* RuMo2TaGe8 (Pm), neutral interstitial boron, 24-atom supercell, elemental reference states: PBEsol formation enthalpy 2.0 eV
* Sn3AgAu4Sr2 (P-4m2), neutral gold antisite on the tin site (4-fold site), 30-atom supercell, elemental reference states: GAM (remark: doubtful: it includes the strain energy of another functional's geometry) formation enthalpy 0.2 eV
* Ga2IrZr (Cmcm), neutral gallium antisite on the iridium site, 32-atom supercell, elemental reference states: r2SCAN+SOC (remark: doubtful) formation enthalpy 1.0 eV
* YSc2PtGa3Ge2 (Amm2), neutral H interstitial, 36-atom cell, from the pure elements: MACE-MPA-0 (machine-learned potential) formation enthalpy 0.5 eV
* Ga3In5Te2Se6 (P3m1), neutral gallium antisite on the indium site (site 5 of 5), 48-atom supercell, elemental reference states: rVV10 formation enthalpy -0.1 eV
* rhombohedral Ge4Sb2Te7, neutral tellurium vacancy (site 2 of 4), 52-atom supercell, elemental reference states: rVV10 formation enthalpy 1.5 eV
* Cs2SiH6 (P-3m1), neutral cesium interstitial, 54-atom supercell, elemental reference states: LDA (remark: doubtful: it includes the strain energy of another functional's geometry) formation enthalpy 2.4 eV
* Al3InP2As2 (Pm), neutral phosphorus interstitial, 32-atom supercell, elemental reference states: HSE06 (remark: doubtful: it includes the strain energy of another functional's geometry) formation enthalpy 2.8 eV
* Ni2Co7Y3 (C2/m), neutral cobalt vacancy (6-fold site), 36-atom supercell, elemental reference states: r2SCAN formation enthalpy 1.4 eV
* CsTiO6I (P312), neutral Ar interstitial, 27-atom cell, from the pure elements: PBEsol formation enthalpy 0.8 eV
* AlAgY (P-6m2), neutral yttrium vacancy (site 1 of 2), 36-atom supercell, elemental reference states: PET-MAD-S 1.6 (machine-learned potential) (remark: doubtful: a label or description may not fit the structure that was computed) formation enthalpy 3.1 eV
* Ga8P5As3 (R3m), neutral phosphorus vacancy (site 2 of 5), 48-atom supercell, elemental reference states: HSE06 (remark: doubtful: it includes the strain energy of another functional's geometry) formation enthalpy 4.0 eV